Formula; Space group; Theory; Result
ZnLaMg4; P4/mmm, no. 123; AM05; calculated band gap 0.00 eV
DyWO4; Cmmm; HSE06; net moment 0.67 μB per atom